Simulation summary

Q: What does DFT (r2SCAN) give for Zn7Ge(SH)12F4 [#5]?
A: The bulk modulus is 11 GPa.

Q: What does hybrid DFT (HSE06) give for Mg4TeSe3 [#164]?
A: The theoretical band gap E_g is 1.68 eV.

Q: What does r2SCAN+rVV10 give for InW3Re3S8 [#146]?
A: The magnetic moment per atom is 0.00 μB per atom.

Q: What does DFT (r2SCAN) give for YIn3S6 [#11]?
A: The average volume per atom is 21.8 Å³/atom.

Q: What does r2SCAN+rVV10 give for La4PtGa3 [#25]?
A: The average volume per atom is 26.7 Å³/atom.

Task: estimate the DFT (r2SCAN) result for MnU4N8 [I4/mmm].
Answer: average volume per atom 12.1 Å³/atom

Task: estimate the DFT (r2SCAN) result for the α-Al4SiC4 (10-10) surface.
Answer: ionization potential (IP) 4.29 eV

Task: estimate the DFT (r2SCAN) result for K3GdBr6 [#14].
Answer: mass density 3.44 g/cm3, energy relative to the most stable decomposition products 6 meV/atom and cohesive energy 3.53 eV atom⁻¹

Task: estimate the DFT (r2SCAN) result for K3Sr2Ca2Bi3F20 [#65].
Answer: energy relative to the most stable decomposition products 25 meV/atom

Task: estimate the DFT (r2SCAN) result for TiAl8C7 [R-3m].
Answer: bulk modulus 180 GPa

Q: What does DFT (r2SCAN) give for NiHg3Pb [R-3m] (remark: the magnetic order is undecided)?
A: The magnetic moment per atom is 0.02 μB per atom.

Q: What does band alignment in G0W0 (on r2SCAN's bands) give for the (0001) surface of Na2Sr7O8 [P-3m1]?
A: The IP (G0W0, most stable surface) is 3.98 eV and the EA (G0W0) is -1.22 eV.

Q: What does r2SCAN+U+rVV10 give for Pb2NiF6 [#147]?
A: The average volume per atom is 13.2 Å³/atom.

Task: estimate the r2SCANh result for PtMoO4 [#82].
Answer: magnetic moment per atom 0.00 μB per atom

Task: estimate the r2SCAN+rVV10 result for TaOI3 [C2/m].
Answer: magnetic moment per atom 0.00 μB per atom

Task: estimate the DFT (r2SCAN) result for Li10Mg9Ta4O24 [P1].
Answer: average volume per atom 9.5 Å³/atom

Task: estimate the hybrid DFT (HSE06) result for Li6Mg6In6Te17Se [#1].
Answer: theoretical band gap E_g 2.49 eV

Task: estimate the r2SCAN+rVV10 result for the CsTaWN4 (0001) surface [#147].
Answer: surface energy per unit area 0.30 J/m^2

Q: What does r2SCAN+U+rVV10 give for monoclinic copper monoxide [#15]?
A: The theoretical band gap E_g is 1.19 eV.

Task: estimate the r2SCAN+U result for GeV2O7 [#205].
Answer: average volume per atom 14.6 Å³/atom

Q: What does DFT (r2SCAN) give for BaMg2Pd [Cmcm]?
A: The magnetic moment per atom is 0.00 μB per atom.

Task: estimate the DFT (r2SCAN) result for Heusler TiMnCo2 [Fm-3m].
Answer: E_f -0.38 eV atom⁻¹

Task: estimate the DFT (r2SCAN) result for NaLiCuPO4 [C2221].
Answer: self-trapped hole (STH) binding energy 1.47 eV and energy of the self-trapped hole level above the valence band maximum 2.80 eV

Task: estimate the DFT (r2SCAN) result for K11Zr26N39 [#2].
Answer: theoretical band gap E_g 0.00 eV